[GGA-PBEsol] ZrNi4Ag in F-43m, #216, +2.4% biaxial strain in the (001) plane, other dimensions held: ρλ product along [001] = 12.44 10⁻¹⁶ Ω m², strain energy per atom = 19.11 meV atom⁻¹, avg. in-plane stress (+ = tension) = 9.341 GPa